DFT results

Be₂HF₃ (#5) / hybrid DFT (HSE06) / theoretical band gap: 9.0 eV
ordered PbGe₀.₄Si₀.₆ (#160) / DFT (r2SCAN) / volume: 29 Å³/atom
YScB₄ (#71) / hybrid DFT (HSE06) (remark: doubtful: it includes the strain energy of another functional's geometry) / formation energy: -0.7 eV/atom
ScIn₂AlN₄ (#82) / hybrid DFT (HSE06) / theoretical band gap: 2.8 eV
Pd2AgS3 (P-3m1) / optB88-vdW / volume: 19 Å³/atom
Ca₄MgTe₅ (#71) / SevenNet-l3i5+D3(BJ) (machine-learned potential) / bulk modulus: 42 GPa
Ti₆O (#65) / DFT (r2SCAN) / lattice constant a: 4.455 Å / lattice constant b: 8.170 Å / lattice constant c: 5.745 Å / density: 4.815 g/cm³ / mean distance to the nearest neighbour: 2.185 Å
1T-SiTe2 (P-3m1) / hybrid DFT (HSE06) (remark: doubtful) / density of states within about 0.2 eV of the Fermi level: 0.311 states/eV per atom